Simulation summary

dissociation step *CHCO → *CH + *CO on the (110) facet of RuAl terminated by both Al and Ru / rev-vdW-DF2 / length of the breaking C-C bond at the TS 1.70 Å / ν_imag of the transition state (magnitude, slab frozen) 505 cm^-1 / Bader charge on the adsorbate in the transition state (net) -0.94 e / zero-point energy correction to the forward activation energy -0.05 eV
reaction CHCHC* → CHC* + CH* on Ni-terminated δ-Ni2Si(100) (axes b < a < c) precovered with 15.3 Si per nm², cell cross-section 1.05 nm^2 / rev-vdW-DF2 (remark: the surface itself rearranges) / length of the breaking C-C bond at the TS 2.28 Å / ν_imag of the transition state (magnitude, slab frozen) 260 cm^-1 / Bader charge on the adsorbate in the transition state (net) -3.17 e / zero-point energy correction to the forward activation energy -0.10 eV